formula  space group  system  theory  E_vac − E_CBM [eV]
Ba2CdB6O12  R-3  (01-15) surface, ending in O over O and O, from the bulk band edges  r2SCAN meta-GGA  1.49
C₁₃H₁₃AgN₄O₃S  P1̄  (1̄11) surface, terminated by half a layer of H, with CH beneath, from the bulk band edges  HSE06 hybrid DFT  3.16
Cu3Ta7O19  P63/m  (10-10) surface, ending in half a plane of O over 3 O, from the bulk band edges  HSE06 hybrid DFT  3.95
half-Heusler LiAlSi  -  (311) surface, terminated by half a layer of Li, with Al beneath, from the bulk band edges  HSE06 hybrid DFT  2.90
ZnIn4P4S  R3m  (01-120) surface, ending in ZnIn4P4S over ZnIn4P4S, from the bulk band edges  r²SCAN+rVV10  4.20
Au1 Cu1 Se4  P2₁/m  (101̄) surface, Se-terminated, with 2 Se beneath, from the bulk band edges  HSE06 hybrid DFT  5.01
zirconium triselenide (ZrSe₃)  P2₁/m  (100) surface, Se-terminated, with Se and Zr beneath, from the bulk band edges  HSE06 hybrid DFT  4.39
ordered SnTe₀.₂Se₀.₈  I4  (130) surface, Sn₅TeSe₄-terminated, with Sn₅TeSe₄ beneath, from the bulk band edges  HSE06 hybrid DFT  3.65
Pb(AsF6)F  P-1  (011) surface, ending in PbF over F, from the bulk band edges  r²SCAN+rVV10  3.32
Nb3 S6 Y1  P6₃/mcm  (101̄1) surface, Nb-terminated, with S, S, Nb, S and Y beneath, from the bulk band edges  HSE06 hybrid DFT  3.15
Cu2 S4 Si1 Sr1  I4̄2m  (100) surface, terminated by 2 S, with SrCu₂Si beneath, from the bulk band edges  r2SCAN meta-GGA  3.21
Ir3 Si5  P2₁/c  (010) surface, terminated by half a layer of Ir₂Si₂, with Si, 2 Ir, Si, Si, 2 Si, 2 Ir, Si, Si, Ir, 2 Si, 2 Si, Ir, Si, Si, 2 Ir, 2 Si, Si, Si, 2 Ir, Si, Ir₂Si₂ and Si beneath, from the bulk band edges  HSE06 hybrid DFT  3.45
rubidium ruthenate (Rb₂RuO₄)  Pnma  (101) surface, terminated by half a layer of O, with half a layer of O and RuO₂ beneath, from the bulk band edges  r2SCAN meta-GGA  3.43
Ag2 O8 P2 V1  P2₁/c  (011) surface, terminated by half a layer of O, with half a layer of O and Ag₂O beneath, from the bulk band edges  r²SCAN+U  4.31
NaH  Fm-3m  (110) surface, ending in NaH over NaH, from the bulk band edges  r2SCAN meta-GGA  0.28
Ba8HfTi7O24  I4mm  (100) surface, ending in Ba8O8 over HfTi7O16, from the bulk band edges  HSE06 hybrid DFT  0.38